compound & symmetry & case & theory & remark & κL at 300 K with 1 × 10²¹ defects/cm³ [W m-1 K-1] \\
\hline
4H-CSi & P6_3mc & Ta incorporated on the C sublattice, 4H polytype, C k site, charge state +3, off-site Ta resembling an interstitial-vacancy pair, free-carrier scattering neglected, directionally averaged & HSE06 (partly with r²SCAN force constants) + T-matrix and Boltzmann transport & the same calculation in r2SCAN missed its lab check on dopants that give free carriers; the defect's scattering is probably a little low; rough, as it's largely extrapolated to long waves; from a small supercell, whose images affect the defect strongly & 29.4 \\